Computed values

Calculations on a hydroxyl's O at an O vacancy holding two H (charge +2) in a-InGaZnO (In:Ga:Zn = 3:1:2) with HSE06 on r2SCAN geometries (remark: such values missed their lab check; a learned potential made the glass; some sites include a lasting rearrangement of the glass) yield a size of the quadrupole coupling C_Q of ¹⁷O (mean over 7 sites) of 5.21 MHz, a size of the quadrupole coupling C_Q of ¹⁷O (lowest of 7 sites) of 3.06 MHz, a size of the quadrupole coupling C_Q of ¹⁷O (highest of 7 sites) of 6.57 MHz and a scatter (1σ) of the size of the quadrupole coupling C_Q of ¹⁷O (over 7 sites) of 1.26 MHz. Calculations on AlI3 on θ-CuAl2(101), Al/Cu termination with rev-vdW-DF2 (remark: this method missed its lab check) yield an adsorption energy (negative if bound) of -1.94 eV and a formation energy (against Al(s), HI(g) and H2(g)) of -4.66 eV.